First-principles data

DFT (PBEsol) run on wurtzite HgS(11-20), 8.3 Å film finished: ionization energy = 5.71 eV [experiment: HgS (phase not stated): ionisation energy = 5.9 eV (photoelectric threshold)]